Calculated properties

TiNbGe2 (Cmmm), -1.5% biaxial strain in the (001) plane / GGA-PBE / calculated bandgap energy 0.0 eV
Be5Fe2Al4 (C2/m), -3.6% biaxial strain in the (001) plane / GGA-PBE / calculated bandgap energy 0.0 eV
trigonal Cd2FeClBr5 (P3m1) / PBE+rVV10L / calculated bandgap energy 0.0 eV
h-MgO (P6_3/mmc) / HSE03 / calculated bandgap energy 4.7 eV [experiment: MgO (phase not stated): band gap 7.8 eV (bulk value, approximate)]
tetragonal Ca3LaGe8 (P-4m2) / r²SCAN / calculated bandgap energy 0.0 eV
SnGeS2, sheet, -0.75% uniaxial strain in its plane, at right angles to a shortest lattice vector / HSE06@PBE / calculated bandgap energy 1.5 eV
MgCd2Se3 (P3m1) / HSE06@PBE / calculated bandgap energy 1.7 eV
trigonal Ge3C (P3m1), -2.4% strain along [11-20], no Poisson relaxation / GGA-PBEsol / calculated bandgap energy 0.0 eV
rhombohedral Zn5S4Se (R3m) / GGA-PBE / calculated bandgap energy 1.7 eV
WTiC (Pna21), +0.75% biaxial strain in the (001) plane / GGA-PBE / calculated bandgap energy 0.0 eV
trigonal YAlN2 (P3m1) / HSE06@PBE / calculated bandgap energy 2.8 eV
MnPtAgSn (F-43m), on the lattice of MnPtAgGe / r²SCAN+rVV10 / calculated bandgap energy 0.0 eV
monoclinic NaLiTiCoO4 (Cm), strained +1.5% in shear between [001] and [010] / GGA-PBE (remark: doubtful) / calculated bandgap energy 0.3 eV
rhombohedral MoSTe (R3m), pressure: 4 GPa / HSE06@PBE / calculated bandgap energy 0.5 eV
orthorhombic Ta2O5 (Pbam) / HSE06@PBE / calculated bandgap energy 4.8 eV [experiment: Ta2O5 (orthorhombic): band gap 4.1 eV]
cubic perovskite CsMgF3 / HSE / calculated bandgap energy 9.0 eV